Calculated properties

Cd(CH4N2S)2(SCN)2·2H2O (No. 2), point defect F_O by HSE06 -> (+/−) transition level above the valence band 2.53 eV, (+/−) transition level below the conduction band 2.20 eV
hexagonal-diamond Ge, point defect As_Ge, optimal growth conditions for forming the defect by r²SCAN with HSE06 band edges (remark: further charges may be stable) -> formation energy (EF = Eg/2) 0.60 eV
Hf2CuLaN4 (No. 63), point defect Al_Hf, chemical potentials set by the host's decomposition products by r²SCAN with HSE06 band edges -> formation energy (EF = Eg/2) 2.62 eV
CuZn2AlSe4 (I-42m), (110) surface, ending in CuAlSe2 over Zn2Se2, from the bulk band edges by r2SCAN -> conduction band minimum below the vacuum level 3.88 eV
CrO3 (No. 40), point defect P_Cr by HSE06 -> (3+/2+) triple donor level above the valence band 0.46 eV, (3+/2+) triple donor level below the conduction band 2.95 eV, (+/0) donor level above the valence band 1.38 eV, (+/0) donor level below the conduction band 2.04 eV, (0/−) acceptor level above the valence band 2.40 eV, (0/−) acceptor level below the conduction band 1.01 eV
4H-SiC (P63mc), Al on Si's site next to vanadium (V, which isn't a vacancy) on Si's site by HSE06 -> (0/−) acceptor level above the valence band 1.55 eV, (0/−) acceptor level below the conduction band 1.59 eV, (−/2−) double acceptor level above the valence band 2.57 eV, (−/2−) double acceptor level below the conduction band 0.57 eV
SbO2F (No. 9), point defect Sb_i by r²SCAN with HSE06 band edges (remark: further charges may be stable) -> unpaired-electron count n_unp at a net charge of +5 0.00, unpaired-electron count n_unp at a net charge of +4 1, unpaired-electron count n_unp at a net charge of +3 0.00, unpaired-electron count n_unp at a net charge of +1 0.00
TiNiSi-type SnPdLa(101) surface, La-terminated, with SnPdLa beneath by r2SCAN -> vertical relaxation of surface lanthanum (negative towards the centre of the slab) -0.18 Å
olivine FePO4(010) surface, O-terminated, with FePO2 beneath, from the bulk band edges by r²SCAN+U -> E_vac − E_VBM 8.71 eV
diamond cubic Si (Fd-3m), Bi on Si's site next to In on Si's site by HSE06 -> pair binding energy (positive = bound) for Fermi energy at the valence band edge 0.48 eV, pair binding energy (positive = bound) for Fermi energy at mid-gap 0.61 eV, pair binding energy (positive = bound) for Fermi energy at the conduction band edge 0.57 eV, pair binding energy (positive = bound) for neutral defects 1.58 eV
SnSbSe3(001) surface (No. 11), terminated by 2 Se, with Sb beneath by r²SCAN+rVV10 -> workfunction 5.22 eV
Ba9Ge4O(100) surface (No. 87), Ge-terminated, with Ba beneath by r2SCAN -> workfunction 2.55 eV